{"compound": "tetragonal K₃PtO₄", "space_group": "#139", "method": "r2SCAN meta-GGA", "bulk modulus B [GPa]": 41}
{"compound": "cubic Sc₃MoO₆", "space_group": "#206", "method": "r2SCAN+U", "volumetric mass density [g/cc]": 4.52, "signed distance to the hull of all other phases (positive above) [meV per atom]": -12}
{"compound": "rhombohedral HfNbC₂", "space_group": "#166", "method": "GGA-PBEsol", "volumetric mass density [g/cc]": 10.61, "signed distance to the hull of all other phases (positive above) [meV per atom]": -6, "Fermi-level density of states [per eV per atom]": 0.31}
{"compound": "monoclinic Nb₃Te₄Se₂", "space_group": "#12", "method": "rev-vdW-DF2", "E_form [eV atom⁻¹]": -0.61}
{"compound": "tetragonal NaLa₂Sb₂Se₂I", "space_group": "#129", "method": "r2SCAN+rVV10", "E_form [eV atom⁻¹]": -1.65}
{"compound": "BeCdSn2P4", "space_group": "I-4", "system": "(114) surface", "method": "r2SCAN meta-GGA", "remark": "may be polar", "surface energy γ [J/m²]": 0.83}
{"compound": "Ta5Mo2C8", "space_group": "I4/mmm", "method": "r2SCAN meta-GGA", "volumetric mass density [g/cc]": 11.60, "signed distance to the hull of all other phases (positive above) [meV per atom]": 293, "crystal binding energy relative to isolated atoms [eV atom⁻¹]": 7.67, "Fermi-level density of states [per eV per atom]": 0.37}
{"compound": "scheelite-type AgTcO₄", "method": "r2SCAN meta-GGA", "bulk modulus B [GPa]": 50}